Calculations on tetragonal CaTaNO₂ (I4/mcm) with HSE06 hybrid DFT (remark: doubtful: it includes the strain energy of another functional's geometry) yield an E_form of -2.48 eV atom⁻¹.

Calculations on InAl3PAs3 (Pmm2) with MACE-MPA-0 (machine-learned potential) yield an E_form of -0.44 eV atom⁻¹.

With PET-OMat-S (machine-learned potential), we obtain for NaIBr2 (R-3m) an E_form of -0.98 eV atom⁻¹.

Calculations on trigonal V₂Ru (P-3m1) with RPA@r2SCAN (remark: doubtful: it includes the strain energy of another functional's geometry) yield an E_form of -0.23 eV atom⁻¹.

With DFT (PBEsol), we obtain for tetragonal ordered Hf₀.₅Ti₀.₅Ga₂Al₃ (I-42m) an E_form of -0.23 eV atom⁻¹.

With OFR2, we obtain for HfZrSn2As2 (I-4m2) (remark: doubtful: it includes the strain energy of another functional's geometry) an E_form of -0.55 eV atom⁻¹.

Calculations on AgAuCdO2 (C2/c) with DFT-LDA (remark: doubtful: it includes the strain energy of another functional's geometry) yield an E_form of -0.43 eV atom⁻¹.

With r2SCAN meta-GGA, we obtain for trigonal ordered Pb₂ZnSe₂.₅Te₀.₅ (P-3m1) an E_form of -0.55 eV atom⁻¹.

With SOGGA, we obtain for tetragonal Cu₂SiSe₄ (I-42m) an E_form of -0.19 eV atom⁻¹.

With N12, we obtain for Lu6UO12 (R-3) (remark: doubtful: it includes the strain energy of another functional's geometry) an E_form of -3.47 eV atom⁻¹.

Calculations on tetragonal Co₂PtNi (P4/mmm) with PET-OMat-S (machine-learned potential) yield an E_form of -0.07 eV atom⁻¹.

With vdW-DF2, we obtain for rhombohedral VSb₃Te₈ (R-3m) an E_form of -0.05 eV atom⁻¹.